[HSE06 hybrid DFT] KBiTiReO6 [R3m]: theoretical VBM–CBM gap = 1.59 eV
[HSE06 hybrid DFT] tetragonal Cs2SnI4Cl2 [I4/mmm, no. 139]: theoretical VBM–CBM gap = 1.44 eV
[r²SCAN+rVV10] triclinic Fe2HfSe4 [P-1, no. 2]: theoretical VBM–CBM gap = 0.21 eV
[r2SCAN meta-GGA] monoclinic ordered Sn0.5Ge0.5 [P21/m, no. 11]: theoretical VBM–CBM gap = 0.00 eV
[r²SCAN+rVV10] orthorhombic ordered ZnTe0.5S0.5 [Pmn21, no. 31]: theoretical VBM–CBM gap = 2.05 eV; vs experiment: ZnTe0.5S0.5 (alloy): band gap 2.36 eV
[r²SCAN+rVV10] tetragonal PAt3O4 [P4/n, no. 85]: theoretical VBM–CBM gap = 0.00 eV
[HSE06 hybrid DFT] monoclinic Y4N2Se2S [C2/m, no. 12]: theoretical VBM–CBM gap = 2.38 eV
[GGA-PBEsol] rhombohedral Ti3Mo18Re6Se32 [R3, no. 146]: theoretical VBM–CBM gap = 0.00 eV
[r²SCAN+rVV10] monoclinic CoCu2GeAs3 [P21/c, no. 14]: theoretical VBM–CBM gap = 0.00 eV
[HSE06 hybrid DFT] tetragonal Y2GeO [I-42d, no. 122]: theoretical VBM–CBM gap = 0.65 eV
[r²SCAN+U] monoclinic CuVO2 [C2/m, no. 12]: theoretical VBM–CBM gap = 0.65 eV
[r²SCAN+rVV10] SrBiVO5 [P1]: theoretical VBM–CBM gap = 3.00 eV
[r²SCAN+rVV10] rhombohedral VCu3P2 [R-3m, no. 166]: theoretical VBM–CBM gap = 0.00 eV
[HSE06 hybrid DFT] orthorhombic YScO3 [Ibca, no. 73]: theoretical VBM–CBM gap = 5.63 eV; vs experiment: YScO3 (phase not stated): band gap 5.8 eV (film, co-sputtered on Ge)
[HSE06 hybrid DFT] monoclinic MgSb2S4 [C2/m, no. 12]: theoretical VBM–CBM gap = 1.97 eV
[r2SCAN meta-GGA] ScCr2Co [Cm]: theoretical VBM–CBM gap = 0.00 eV